Calculated properties

(111)-oriented bixbyite In2O3 with a bare surface, surface In atom (bonded to 4 O, and to 2 F of the adsorbate; 1.2 Å below the adsorbate-free surface's top heavy atom) beside reacted F2 (split into 2 × F (on In)), coverage 0.56 per nm² by r2SCAN on r2SCAN+rVV10 geometries (remark: other products may be lower) => Bader charge of In (ground state) 2.00 e, Bader charge of In (with the core hole, counting its charge) 2.42 e